DFT results

cubic yttrium oxide, Al_Y–v_O pair, charge +1, spin 1/2, on the Y site with 6 O at a mean 2.28 Å, about C1 symmetry, nucleus: Y with 5 O at 2.21 to 2.37 Å, with the most spin by PBEsol on HSE06 geometries (remark: hardly checked against measurements for such a metal; the orbital term is left out, and may be large; the isotropic part lacks core polarization) => isotropic part of the ⁸⁹Y hyperfine tensor -85.6 MHz, Y-89 axial HFCC b (A∥ = a_iso + 2b) -5.46 MHz
acid hydrolysis of the Ge-O bond in GeH3-OH by aqueous H3O⁺, associative pathway, 3 additional explicit waters, etchant concentration 1 mol/L by LC-ωPBE-D3(BJ)/SMD//B3LYP-D4 (remark: this method missed its lab check; the change with temperature is unreliable) => log10 of the reaction rate per bond in 1/s from the Eyring equation at 80 °C with 1 M etchant 6.2, log10 of the reaction rate per bond in 1/s from the Eyring equation at 160 °C with 1 M etchant 6.0
4H-silicon carbide [P6_3mc, no. 186], Al_Si–C_Si pair, 4H polytype, charge 0, spin 1/2, on the quasi-cubic site of Si and the quasi-cubic site of Si, about C1 symmetry, nucleus: Si with 4 C at 1.86 to 1.94 Å, 1.94 Å from the atom with the most spin by r2SCAN on HSE06 geometries => site spin magnetisation (Voronoi-cell integration) 0.001 electrons
polar o-Hf0.5Zr0.5O2 with 18.8% of the cations replaced by Cr and 4.69% of the O sites left vacant as compensation, zero stress, single Hf13Zr13Cr6O61 SQS, homogeneous polarization switching via the tetragonal phase by r2SCAN+rVV10 (remark: not checked against measurements; an electronic state is unsure; the tetragonal structure is no minimum here, so the path may pass by others) => relative energy of the reversed state (initial state = 0, dopants not redistributed) 66.6 meV per formula unit, ferroelectric polarization Ps along c, half of the total reversal 2P_s 38.4 μC/cm²
zinc-blende Si0.5Ge0.5 [F-43m, no. 216], P_Ge–O_i pair, an ordered alloy, charge 0, spin 1/2, about Cs symmetry, nucleus: Ge with 4 Si at 2.40 to 2.41 Å, 7.86 Å from the atom with the most spin, mean of 4 alike by DD-PBE0 on HSE06 geometries (remark: this charge is never the stable one; probably depends on the cell's size; sensitive to the k-mesh; rough, as it's sensitive to the k-mesh; the isotropic part lacks core polarization) => ⁷³Ge isotropic HF parameter a -13.0 MHz, ⁷³Ge dipolar hyperfine constant T (A∥ = a_iso + 2T) -0.21 MHz
splitting of surface-bound SiH3CH3 into surface-bound SiH2CH3 and H on the Co/Si-terminated (100) face of CoSi already carrying 20.5 adsorbed cobalt atoms per square nanometer, periodic surface cell of 1.17 square nanometres by optB88-vdW//rev-vdW-DF2 (remark: the same calculation in rev-vdW-DF2 missed its lab check on clean surfaces' barriers; only an estimate, as no saddle converged) => TS energy vs. gas-phase reactant -1.88 eV, change in transition-state energy from the clean surface, with both energies relative to the gas -1.00 eV
bare α-Al2O3(1-102), N atom (bonded to 2 H and C, and to Al of the surface; donating an H bond to O) of intact adsorbed aniline, coverage 0.82 per nm² by r2SCAN ΔSCF on r2SCAN+rVV10 geometries => N 1s binding energy (referenced to the vacuum level of the adsorbate-free surface, calibrated to one measured line) 405.84 eV
intact Si-N bond near the interface of nitrided SiO2 on Si(110), 0.2 Å into the amorphous SiO2 from interface 1, total charge 0, reaction: Si-N + H2 → Si-H + H-N by RPBE (remark: one path at one site in one model; may include a change elsewhere in the stack; not checked against measurements) => energy change from the isolated neutral site and gaseous H2 to the initial state 1.44 eV, ETS relative to neutral site + H2(g) 2.44 eV, energy of the final state with respect to the neutral site plus free H2 0.70 eV